Simulation summary

Task: estimate the harmonic transition-state theory on optB88-vdW//rev-vdW-DF2 result for AlH(CH$_{3}$)$_{2}$* dissociation to AlH(CH$_{3}$)* and CH$_{3}$* on the Al-terminated Al$_{3}$Ta(110) surface at a precoverage of 5.7 I nm⁻² (surface cell area 1.4 nm²) (remark: the same calculation in rev-vdW-DF2 missed its lab check on clean surfaces' barriers; the layer rearranges into a higher form than its reference, and a lower one may exist; an adsorbed state may be short-lived; only an estimate, as no saddle converged; further bonds break past the saddle).
Answer: log10 of the reverse rate constant in s⁻¹ at 300 °C, per site at unit coverages 11.1